Calculated properties

In the lab, ZrTiO4 (orthorhombic, Pbcn) shows a density of 5.15 g/cm³ (theoretical density from unit cell). When zirconium titanium oxide (ZrTiO4) in P2_1/c is calculated with PBEsol, the a-axis lattice constant is 5.608 Å, the lattice parameter b is 4.745 Å, the cell length c is 5.621 Å, the density is 4.899 g cm⁻³, the ⟨dNN⟩ is 1.968 Å and the lattice parameter β (conventional cell) is 113.0 degrees.

When the Tm-Co-Bi compound Tm5Co2Bi in I4/mcm is calculated with PBE, the a-axis lattice constant is 7.403 Å and the cell length c is 14.12 Å.

Experimentally, ZnSe (F-43m) has a density of 5.263 g/cm³. When zinc selenide (ZnSe) in P6_3mc is calculated with PBE, the a-axis lattice constant is 4.053 Å, the cell length c is 33.11 Å, the density is 5.087 g cm⁻³ and the ⟨dNN⟩ is 2.482 Å.

When AgSbPCl in Amm2 is calculated with PBE+D3(BJ), the a-axis lattice constant is 3.978 Å, the lattice parameter b is 3.800 Å, the cell length c is 22.53 Å, the density is 5.773 g cm⁻³, the ⟨dNN⟩ is 2.621 Å and the minimum first-shell coordination distance d_min of Sb is 2.634 Å.

When unstrained CdCl2 (CdCl2 type, R-3m) is measured, a = 3.845, c = 17.457 Å. When unstrained CdCl2 (rhombohedral, R-3m) is measured, the density is 4.08 g/cm³ (298 K). When cadmium chloride (CdCl2) in R-3m (+1% isotropic strain within the (0001) plane) is calculated with PBE+D3(BJ), the a-axis lattice constant is 3.895 Å, the cell length c is 17.40 Å, the density is 3.994 g cm⁻³, the ⟨dNN⟩ is 2.660 Å, the minimum first-shell coordination distance d_min of Cd is 2.660 Å and the longest center-to-vertex distance in the Cd coordination polyhedron is 2.660 Å.

When lithium barium phosphide (LiBaP) in P-62m is calculated with PBEsol, the a-axis lattice constant is 7.553 Å, the cell length c is 4.522 Å, the density is 3.908 g cm⁻³ and the ⟨dNN⟩ is 2.989 Å.

When GaBP2 in P3m1 (uniaxially strained by -2% along [0001]) is calculated with PBE, the a-axis lattice constant is 3.535 Å, the cell length c is 5.839 Å, the density is 3.744 g cm⁻³, the ⟨dNN⟩ is 2.077 Å, the minimum first-shell coordination distance d_min of P is 1.962 Å and the longest center-to-vertex distance in the P coordination polyhedron is 2.321 Å.

We ran PBE+D3(BJ) on TiSn2Se6 in R-3 (-1.5% biaxial strain in the (0001) plane) and found that its a-axis lattice constant is 6.477 Å, its cell length c is 17.57 Å, its density is 5.923 g cm⁻³, its ⟨dNN⟩ is 2.609 Å, its minimum first-shell coordination distance d_min of Sn is 2.712 Å and its longest center-to-vertex distance in the Sn coordination polyhedron is 2.713 Å.